First-principles data

crystal  space group  case  method  remark  result
monoclinic Ga2O3  -  strontium-on-gallium substitution, charge +2, spin 3/2, on the Ga site with 6 O at a mean 2.00 Å, about Cs symmetry, nucleus: Ga with 4 O at 1.81 to 1.87 Å, 3.89 Å from the atom with the most spin, mean of 2 alike  PBEsol on HSE06 geometries  a lower, rearranged state exists; a state with opposed spins is lower; the ground state is unsure; the sign means little, as η is near 1  C_Q(⁶⁹Ga) -28.5 MHz
wurtzite AlN  P63mc  Ge on Al's site next to Ge on Al's site, charge +1, spin 1/2, about Cs symmetry  DD-PBE0 on HSE06 geometries  this charge is never the stable one  summed spin population Σρ(Al) 0.10 electrons; summed spin population Σρ(Ge) 0.32 electrons; summed spin population Σρ(N) 0.58 electrons
gaseous Zn(tBu)  -  name: (tert-butyl)zinc  binary-encounter-Bethe (BEB) theory on G0W0 levels//ωB97X-D3(BJ)  not checked against measurements  total ionization cross section at an incident electron energy of 8 eV 0.222 Å²; total ionization cross section at an incident electron energy of 10 eV 0.725 Å²; total ionization cross section at an incident electron energy of 12 eV 1.40 Å²; total ionization cross section at an incident electron energy of 15 eV 3.00 Å²; total ionization cross section at an incident electron energy of 20 eV 6.30 Å²; total ionization cross section at an incident electron energy of 30 eV 10.9 Å²
rock salt MgO  -  defect pair of an aluminum-on-magnesium substitution and a fluorine-on-oxygen substitution, charge 0, atom: O with 1 Al at 1.92 Å and 5 Mg at 2.14 to 2.24 Å, 1.9 Å from the defect  r2SCAN meta-GGA  -  ground-state Bader charge of O -1.70 e; defect-induced change in the Bader charge on oxygen -0.03 e
threefold-coordinated Si atom (two Si neighbors, one O neighbor, one dangling bond) near the substrate interface in Si(001)/SiO2/HfO2 model 2  -  0.5 Å into the Si from interface 1, the upper (001) face of Si against SiO2, total charge 0, reaction: Si• + HF → Si-F + H  HSE06 hybrid DFT  one path at one site in one model; the released atom ends up bonded, not free; an end point may not be fully relaxed; the reactants have a lower arrangement; not checked against measurements  activation energy of the forward reaction 0.98 eV; reaction energy (negative = exothermic) -2.00 eV
chlorine-covered (111) surface of silicon  -  reaction SiH4(g) + Cl* → SiH3* + HCl(g) (exchange with a surface group; the two bonds swap partners) at a surface Si atom, slab area 1.15 nm² per cell  HSE06-D3(BJ)//r2SCAN+rVV10 with a CCSD(T) cluster correction  not checked against measurements  adsorption energy E_ads of the reactant (negative = exothermic) -0.16 eV; ΔE_rxn (separated reactants → separated products) 0.58 eV; reaction energy from isolated reactants to adsorbed products (before desorption) 0.41 eV; desorption energy of the gas-phase product 0.17 eV
a-HfO2/a-In3GaZn2O8 stack  -  Hf atom (bonded to 7 O at 2.03 to 2.22 Å; 2.1 Å from the defect's centre; 6.1 Å into the amorphous HfO2 from the other interface) at an O vacancy (charge +2; 4.4 Å into the amorphous HfO2 from the interface) in a stack  PBEsol ΔSCF on HSE06 geometries  atoms' shifts narrowly missed their lab check; one small model of the interface; includes a wider rearrangement of the stack; atoms move off their sites; the defect has rebonded away from its first site; the frozen core made Hf's shifts 21% too large in test molecules  ΔE_B(Hf 4f) referenced to the average line position inside the a-HfO2 layer without the defect 0.21 eV; hafnium 4f chemical shift excluding final-state screening, referred to the average photoemission line inside the amorphous HfO2 film without the defect 0.24 eV; final-state contribution to the Hf 4f core-level shift relative to the mean line inside defect-free amorphous HfO2 -0.03 eV
C_i near the SiO2/4H-SiC(1-100) interface  -  0.9 Å into the 4H-SiC from interface 1, bonded to 3 C at charge +2, bonded to 3 C + 1 Si at charge -2  r2SCAN meta-GGA  one site in one model; includes a wider rearrangement of the stack; the defect moves or rebonds away from this site; the same calculation in HSE06 missed its lab check  effective correlation energy U (negative for negative-U behavior), charge state +1 1.19 eV; effective correlation energy U (negative for negative-U behavior), charge state 0 1.27 eV; effective correlation energy U (negative for negative-U behavior), charge state -1 0.53 eV
polar orthorhombic (Pca21) Hf0.5Zr0.5O2 with Sr on 3.12% of the cation sites, compensating vacancies on 1.56% of the O sites and uncompensated vacancies on 1.56% of the O sites  -  stress-free, one quasi-random Zr16Hf15SrO62 cell  r2SCAN+rVV10  not checked against measurements  arithmetic mean of the Voigt and Reuss bulk moduli 212 GPa; modulus of rigidity (Hill average) 104 GPa
amorphous CaMgSi2O6  -  one H2 molecule, at one cell's lowest site, centred 2.56 Å from the nearest atom of the undisturbed glass, closest contact H to O 2.37 Å  rev-vdW-DF2 on r2SCAN+rVV10 geometries  not checked against measurements; a learned potential made the glass  insertion energy (from the gas phase, negative when bound) 0.01 eV
Mo  Im-3m  vacancy-mediated lanthanum diffusion, substitutional on the Mo site, paired with V_Mo  r2SCAN meta-GGA  not checked against measurements  barrier to long-range 3D migration 2.47 eV; energy of the highest solute–vacancy exchange transition state above the lowest-energy solute–vacancy pair 2.47 eV; solute–vacancy binding enthalpy at 0 K (positive when the pair is bound) 1.55 eV
Al(Me-amd) adsorbed on Al-terminated NiAl(100)  -  Me-amd: N,N'-dimethylacetamidinate  rev-vdW-DF2  -  ΔΦ (after minus before adsorption) at one adsorbate per 1.0 nm² -0.67 eV; highest harmonic wavenumber of the adsorbate 2994 cm-1